Simulation summary

Ca2NaIO6 in P2_1/c, positive charge carriers (holes) / HSE06 + spin-orbit coupling (remark: The holes are so heavy that they may hop rather than move in bands, which the calculation assumes) / highest power factor over relaxation time (300 K) 8.5 ×10¹⁰ W/(m K² s) / highest power factor over relaxation time (600 K) 6.2 ×10¹⁰ W/(m K² s) / highest power factor over relaxation time (900 K) 5.6 ×10¹⁰ W/(m K² s)